DFT results

Q: What does r²SCAN+rVV10 give for a neutral O vacancy in Ba2LuIrO6 [Fm-3m] (30-atom cell, from the pure elements) (remark: doubtful: it includes the strain energy of another functional's geometry)?
A: The formation energy E_f is 4.2 eV.

Q: What does r2SCAN give for a (100) slab of VBiO3 [No. 62] (thickness t = 8.4 Å)?
A: The maximum atom-resolved spin moment is 1.702 μB.

Task: estimate the HSE06 result for a (110) slab of Ga2PBi [No. 122] (thickness t = 10.4 Å).
Answer: theoretical band-gap energy 1.1 eV

Q: What does PBEsol give for Ba2PtGa [R3m]?
A: The average volume per atom is 37 Å3/atom.

Task: estimate the r2SCAN result for W2Ag2CuAl3 [No. 99].
Answer: electronic DOS in a window of about ±0.4 eV centered on the Fermi energy 0.546 states/eV per atom

Q: What does r²SCAN+rVV10 give for a (010) slab of TaIr5 [No. 65] (thickness t = 11.6 Å) (remark: doubtful: it includes the strain energy of another functional's geometry)?
A: The surface energy γ is 3.2 J m⁻².

Task: estimate the PBEsol result for a (111) slab of YGa3 [No. 221] (thickness t = 7.3 Å).
Answer: workfunction 4.0 eV

Task: estimate the HSE06 result for a (100) slab of Rb2MgCl2I2 [No. 139] (thickness t = 10.2 Å).
Answer: CBM depth below vacuum 1.8 eV

Q: What does r²SCAN+rVV10 give for ordered Ta1.5Nb0.5VC3 [No. 156]?
A: The electronic DOS in a window of about ±0.4 eV centered on the Fermi energy is 0.386 states/eV per atom.

Task: estimate the r²SCAN+D3(BJ)-ATM result for neutral antisite Ti on the Sb sublattice (next to 10 Ti) in Ti10PdSb5 [No. 5] (32-atom cell, chemical potentials of the pure elements).
Answer: formation energy E_f 2.3 eV

Q: What does HSE06 give for Sc incorporated on the Hf sublattice (site 1 of 2) in ordered Hf0.75Zr0.25C [No. 123] (on 1 of 12 sublattice sites)?
A: The electronic DOS in a window of about ±0.4 eV centered on the Fermi energy is 0.127 states/eV per atom.

Task: estimate the r²SCAN+D3(BJ)-ATM result for a two-dimensional structure of HfSn4S9Se [No. 8] (1-layer).
Answer: hole effective mass (harmonic mean over directions) 0.314 m_e

Task: estimate the LDA result for neutral antisite Hg on the Cd sublattice (next to 3 Se and 1 Te) in Cd2HgSeTe2 [No. 156] (36-atom cell, chemical potentials of the pure elements) (remark: doubtful: it includes the strain energy of another functional's geometry).
Answer: formation energy E_f 0.5 eV

Q: What does vdW-DF2 give for In substituting for Cd in Yb2CdS4 [I41/amd] (1 in 4)?
A: The substitution energy E_sub is 0.6 eV.

Q: What does HISS give for AgCuPS4 [No. 82]?
A: The electronic DOS in a window of about ±0.4 eV centered on the Fermi energy is 0.471 states/eV per atom.

Task: estimate the HSE06 result for O incorporated on the N sublattice in Fe7GaN2 [No. 225] (on 1 of 8 sublattice sites).
Answer: net magnetic moment of the simulation cell (spin only) 74.03 μB and maximum atom-resolved spin moment 3.195 μB

Q: What does PET-MAD-S 1.6 (machine-learned potential) give for a (10-11) slab of Sr4S3 [No. 166] (thickness t = 7.3 Å)?
A: The surface energy γ is 0.9 J m⁻².

Q: What does PBEsol give for Mn5Co6Ge [Immm]?
A: The magnetization M is 1.7 Bohr magnetons per atom.

Task: estimate the optB88-vdW result for Sn incorporated on the In sublattice (next to 4 In and 8 Ti) in Ti5In3 [No. 65] (on 1 of 12 sublattice sites) (remark: doubtful: it includes the strain energy of another functional's geometry).
Answer: substitution energy E_sub -0.2 eV

Task: estimate the r2SCAN result for C incorporated on the N sublattice (site 1 of 2) in HfNb4MoN6 [No. 146] (C doping level: 8.33%).
Answer: cell parameter a 5.167 angstrom, c lattice constant 16.69 angstrom, mean dopant-site bond length (CN = 6) 2.202 angstrom and relative variation of the volume per atom 0.322 %

Q: What does vdW-DF2 give for a (110) slab of RhPd8 [No. 139] (thickness t = 17.4 Å) (remark: doubtful: it includes the strain energy of another functional's geometry)?
A: The surface energy γ is 1.1 J m⁻².

Task: estimate the PBEsol result for Ni4MnFe3 [I4/mmm].
Answer: elastic Debye temperature θD 517.7 K

Task: estimate the PBEsol result for LiUN2 [No. 141].
Answer: theoretical band-gap energy 0.0 eV

Task: estimate the PBEsol+D3(BJ)+SOC result for Al incorporated on the Nb sublattice in NbAu2 [No. 191] (on 1 of 9 sublattice sites) (remark: doubtful).
Answer: substitution energy E_sub 0.8 eV

Task: estimate the PBEsol result for a film, in (100) orientation, of RuCuAl4 (about 12 Å thick, with nickel in place of the outermost aluminum).
Answer: theoretical band-gap energy 0.0 eV

Task: estimate the PBEsol result for Pb incorporated on the Si sublattice (site 2 of 3) in breyite (CaSiO3) (on 1 of 6 sublattice sites) (remark: doubtful: two programs disagree under PBEsol).
Answer: substitution energy E_sub 7.6 eV

Q: What does r2SCAN give for neutral interstitial Li in ordered Mg0.2Zn0.8Se0.8Te0.2 [No. 8] (30-atom cell, chemical potentials of the pure elements)?
A: The formation energy E_f is 0.8 eV.

Q: What does SCAN give for PbBiSbO6 [No. 149]?
A: The electron band mass is 0.45 m_e.

Task: estimate the PBEsol result for a film, in (101) orientation, of V6Ga2C (~9 Å thick, indexed on the ordered crystal's axes, outermost V replaced by Ta).
Answer: mean nearest-neighbour distance 2.147 angstrom, thickness between the outermost atoms 7.643 angstrom and nearest-neighbour distance from a substitution site to the rest of the slab 2.007 angstrom

Q: What does HSE06+D3(BJ) give for a sheet of PbCdBr2I2 [C2/m] (1 layer)?
A: The theoretical band-gap energy is 3.6 eV.

Q: What does r2SCAN give for a (010) slab of double perovskite Ca2MgWO6 (thickness t = 5.6 Å)?
A: The surface energy γ is 1.3 J m⁻².

Q: What does HSE06 give for Zr3ScIr6In4 [No. 6]?
A: The electronic DOS in a window of about ±0.4 eV centered on the Fermi energy is 0.475 states/eV per atom.